Computed values

DFT-r2SCAN gives HfVZn₂ [R3m] a formation enthalpy of -0.22 eV atom⁻¹.